[hybrid DFT (HSE06)] (001) NiZrSi₂ surface (#63), thickness t = 7.6 Å (remark: doubtful: it includes the strain energy of another functional's geometry): E_surf = 1.6 J/m²
[PET-MAD-S 1.6 (machine-learned potential)] Ag₃Au₁₂Pd (#123), neutral gold vacancy (VAu) (site 4 of 5), vs. pure elements, 32 atoms/cell: defect formation enthalpy ΔHf = 0.8 eV
[MACE-MPA-0 (machine-learned potential)] (101̄0) C14 Fe₂Hf surface, thickness t = 8.4 Å: E_surf = 2.3 J/m²
[r²SCAN+rVV10] (101̄1) Sn₄CuCo₂ surface (#166), thickness t = 10.5 Å: work function = 4.5 eV
[DFT (PBEsol)] CuRh₄Sr₂Sb₃ (#115), neutral rhodium vacancy (VRh) (site 3 of 3), vs. pure elements, 30 atoms/cell: defect formation enthalpy ΔHf = 0.5 eV
[hybrid DFT (HSE06)] YCu2Si2, (100) film, about 8 Å thick: average DOS within approximately ±0.2 eV of the Fermi level = 0.301 states/eV per atom
[DFT (r2SCAN)] Fe₄CaSr₃O₁₂ (#38): average DOS within approximately ±0.4 eV of the Fermi level = 0.168 states/eV per atom, spin polarisation of the electronic states near the Fermi level = -7.51 %, largest single-site spin moment (m_max) = 3.253 Bohr magnetons
[r²SCAN+D3(BJ)] ordered WS₁.₄Se₀.₆ (#8), 2D form, 1L (remark: doubtful): ionization potential (IP) = 5.6 eV
[vdW-DF-C09] Li2TlCl3 (Immm), (010) surface, 10.2 Å film: EA = 2.5 eV
[r²SCAN+SOC] MnCrV₂ (#123), substitutional molybdenum on the chromium site (Mo_{Cr}), site fraction 1/8: average DOS within approximately ±0.4 eV of the Fermi level = 0.611 states/eV per atom
[hybrid DFT (HSE06)] Ga₆InAs₃Sb₄ (#44), neutral antimony vacancy (VSb) (site 1 of 4), periodic cell with 28 atoms: computed energy gap between occupied and unoccupied states = 0.000 eV
[hybrid DFT (HSE06)] Al₃V₅ (#119): average DOS within approximately ±0.2 eV of the Fermi level = 0.413 states/eV per atom